Computed values

At the DFT-r2SCAN level, vacancy-compensated Lu-doped Pca2₁ Hf<sub>0.5</sub>Zr<sub>0.5</sub>O<sub>2</sub>, Lu on 6.25% of cation sites and vacancies on 1.56% of O sites ((111) film with ε<sub>xx</sub> = ε<sub>yy</sub> = -2% in the film plane, one quasirandom Hf<sub>15</sub>Zr<sub>15</sub>Lu<sub>2</sub>O<sub>63</sub> supercell, monodomain, index 1 for the long axis, index 3 for the polarization direction relative to fluorite) (remark: not checked against measurements) shows an elastic constant C11 of 403 GPa, an elastic constant C22 of 405 GPa, an elastic constant C33 of 402 GPa, an elastic constant C23 of 141 GPa, an elastic constant C13 of 135 GPa and an elastic constant C12 of 171 GPa.

According to HSE06-D3(BJ)//r2SCAN+rVV10, the reaction SiH3CH3(g) → SiH2CH3* + H* (dissociative adsorption; SiH2CH3 goes to the Ga atom and H to the Ge atom) at the two atoms of one dimer (bare Ge and bare Ga) on unpassivated, adsorbate-free Ge(001) surface, 2×1 (2.56 nm² surface cell) (remark: r2SCAN+rVV10 missed its lab check on barriers; one fragment hasn't reached its own site; other bonds change too) has a reverse barrier of 0.31 eV.

At the LAK + Boltzmann transport with a constant mean free path level, tetragonal Li<sub>4</sub>RhH<sub>4</sub> in I4/m (at the r2SCAN equilibrium geometry) (remark: not checked against measurements) shows a transverse orbital magnetoresistance Δρ/ρ (averaged over three axes, with field times mean free path at 100 T nm) of 0.25 %, a transverse orbital magnetoresistance Δρ/ρ (averaged over three axes, with field times mean free path at 1000 T nm) of 11 %, a longitudinal orbital magnetoresistance Δρ/ρ (averaged over three axes, with field times mean free path at 100 T nm) of 0.14 % and a longitudinal orbital magnetoresistance Δρ/ρ (averaged over three axes, with field times mean free path at 1000 T nm) of 6.0 %.

According to rev-vdW-DF2, F-substituted CoSi<sub>2</sub>(111) (Si-terminated, one Si → F, site depth 6.1 Å) has a height of F above the clean surface's top atoms of -5.97 Å, a displacement of F from the lattice site of 0.14 Å, a distance from F to the nearest Co of 2.16 Å, a Bader charge of F of -0.71 e and a largest displacement of a host atom of 0.08 Å.

According to HSE06 ΔSCF on r2SCAN+rVV10 geometries, an O atom (in GaHO; bonded to H and Ga) of the adsorbed product of the step (O)2GaEt* + H2O → (O)2Ga(OH)* + C2H6 (earlier: GaEt3 binds at O-H and loses Et as C2H6, then the grafted group loses Et as C2H6 to another O-H) on (010)-oriented β-Ga<sub>2</sub>O<sub>3</sub> with a hydroxylated surface (terminal OH: 5.8 × 10¹⁴ cm⁻², bridging OH: 5.8 × 10¹⁴ cm⁻²) (surface coverage 0.73 nm⁻²) (remark: not checked against measurements; the product may have lower forms) has a core-level O 1s binding-energy shift (relative to O bonded to 2 H in gaseous H2O) of -3.76 eV.

According to DD-PBE0, missing oxygen atom in amorphous Ga-Zn oxide with an Ga-to-Zn atomic ratio of 2:1 (model 6 (168 atoms/cell)) (remark: a learned potential made the glass; not checked against measurements; corrected for the glass's own relaxation) has a transition level below conduction band (+2/0, between each charge's most stable site) of 1.18 eV.

According to B2GP-PLYP-D3(BJ)//ωB97X-D3(BJ), the gas-phase dissociative ionization e⁻ + Al(iPr)Cl2 → AlCl2⁺ + iPr + 2 e⁻ (remark: not checked against measurements) has a thermochemical threshold energy at 0 K of 10.88 eV.

At the r2SCAN+rVV10 level, a 3-atom Cu cluster on Ti(0001) (lowest form found, unreacted with the surface) (remark: this method missed its lab check; the slab's magnetism may be an artefact) shows a binding energy per atom against isolated adatoms (positive if bound) of 0.28 eV, an energy to detach one atom as an isolated adatom of 0.34 eV, an energy per atom relative to the bulk metal of 0.24 eV and a binding energy per atom against free atoms (positive if bound) of 3.90 eV.

According to DFT-HSE06, ZrO<sub>2</sub> in the polar orthorhombic Pca2_1 structure with La replacing 6.25% and Ti replacing 3.12% of the cations, charge-balanced by vacancies on 1.56% of the O sites (fully relaxed, one Zr<sub>29</sub>La<sub>2</sub>TiO<sub>63</sub> special quasirandom structure (SQS), single-domain, x_1 along the long axis and x_3 along P, with P referenced to fluorite) (remark: not checked against measurements) has an elastic constant C44 of 78 GPa, an elastic constant C55 of 58 GPa and an elastic constant C66 of 96 GPa.

According to RPBE, the P_Si substitutional defect at the (011) twin boundary in MnP-type NiSi (Γ = 1/0.66 atoms/nm²) (remark: not checked against measurements) has a Rice-Wang change in the work of separation per solute atom (negative if embrittling) (solute at its most stable site on either fracture surface) of -0.70 eV.

At the PBEsol with a finer k-mesh on r2SCAN+rVV10 geometries level, a wurtzite-structured GaN(0001) thin film with boron-terminated ZrB<sub>2</sub>(0001) top and bottom electrodes shorted together (8-cation-layer film, ZrB<sub>2</sub> electrodes (AlB<sub>2</sub> structure) strained to the film's lattice, monodomain, sharp interfaces) (remark: the same calculation in HSE06 missed its lab check; sensitive to the k-mesh; a band edge is near the Fermi level in r2SCAN+rVV10, so carriers may spill into the film; in GaN, electron barriers came out too high and hole barriers too low) shows an electron barrier (interface that the polarization points away from) of -0.02 eV, an electron barrier (interface that the polarization points toward) of 1.27 eV, a hole barrier (interface that the polarization points away from) of 1.90 eV and a hole barrier (interface that the polarization points toward) of 0.61 eV.

At the RPBE on rescaled r2SCAN geometries level, an interstitial carbon atom (C<sub>i</sub>) in cubic vanadium in Im-3m (lowest-energy site, C coordinated by 6 V, relative to C in diamond) (remark: the same calculation in r2SCAN missed its lab check on heats of solution; run without spin, though r2SCAN would give the crystal moments) shows a solution energy (without zero-point energy) of -1.03 eV.

According to transition-state theory on r2SCAN+rVV10, the reaction Ru(tmm)(CO)3 → Ru(tmm)(CO)2* + CO (Ru(tmm)(CO)3 = tricarbonyl(trimethylenemethane)ruthenium) at a full inhibitor layer of acetic acid (bound by AcOH + OH* → C2H3O2* + H2O; 4.1 per nm²) on amorphous MoO<sub>3</sub> with an OH density of 4.1 nm⁻², as a model of native Mo oxide (in-plane cell area 1.46 nm², pressure of the gas 10 Pa) (remark: not checked against measurements; a structure isn't fully relaxed; from a constrained structure, not a true saddle; one patch of a glass that a learned potential made; the reference layer relaxed to a lower form; with estimated vibrations) has a log10 of the net rate per site in s⁻¹, ignoring competing reactions (150 °C) of -15.0, a log10 of the net rate per site in s⁻¹, ignoring competing reactions (250 °C) of -12.2 and a log10 of the net rate per site in s⁻¹, ignoring competing reactions (350 °C) of -10.2.

At the r2SCAN+rVV10 level, a free-standing fluorite (Fm-3m) CeO<sub>2</sub>(110) slab with 8 cation layers (HF uptake: 4 per 42 Å² per face) (remark: not checked against measurements; sensitive to the arrangement of H; the k-mesh can miss a band edge) shows an electron affinity (from the bulk band edge, mean of both faces) of 5.49 eV.

According to r2SCAN + harmonic transition-state theory, a near-interface Si dangling-bond defect backed by one N and two C at nitrided SiO<sub>2</sub> on 4H-SiC(11-20) (0.6 Å into the 4H-SiC from interface 2, total charge 0, reaction: Si-H + H2O → Si-OH + H2) (remark: one path at one site in one model; an end point may not be fully relaxed; only H's modes are counted; no tunnelling; not checked against measurements) has a kinetic isotope effect on the forward rate, hydrogen over deuterium (at 125 °C) of 4.2, a kinetic isotope effect on the forward rate, hydrogen over deuterium (at 400 °C) of 2.6, a kinetic isotope effect on the reverse rate, hydrogen over deuterium (at 125 °C) of 1.4 and a kinetic isotope effect on the reverse rate, hydrogen over deuterium (at 400 °C) of 1.7.

At the ωB97M-V/SMD//B3LYP-D4 with no outer waters level, aqueous [Co(C3H6NO2)(H2O)4]⁺ (octahedral, quartet, ligand bound by 1 amine N and 1 carboxyl O; ligand, in any protonation state: L-alaninate) shows an intrinsic atomic orbital charge on Co of 1.41 e, an intrinsic atomic orbital charge on the L-alaninate ligand of -0.74 e, a mean intrinsic atomic orbital charge per water ligand of 0.08 e, an intrinsic atomic orbital charge on the most positive H of 0.434 e and a spin population on Co of 2.78.